We ran r2SCAN+rVV10 on S-substitutional Ni in freestanding ML 2H-MoS$_{2}$ (remark: not checked against measurements) and found that its formation energy when neutral (from fcc Ni and α-S) is 3.62 eV.
We ran rev-vdW-DF2 on Pd on Se's site in free-standing monolayer 2H-WSe2 (remark: not checked against measurements) and found that its formation energy when neutral (from fcc Pd and solid Se) is 2.42 eV.
We ran rev-vdW-DF2 on S-substitutional Mn in freestanding ML 2H-WS$_{2}$ (remark: a lower bound, as the guest's own compounds aren't counted; not checked against measurements) and found that its formation energy when neutral (W-rich, with Mn from α-Mn) is 2.51 eV and its formation energy when neutral (S-rich, with Mn from α-Mn) is 3.75 eV.
When Ag on Se's site in free-standing monolayer 2H-MoSe2 is calculated with hybrid DFT (HSE06) (remark: a lower bound, as the guest's own compounds aren't counted; not checked against measurements), the formation energy when neutral (Mo-rich, with Ag from fcc Ag) is 1.91 eV and the formation energy when neutral (Se-rich, with Ag from fcc Ag) is 3.06 eV.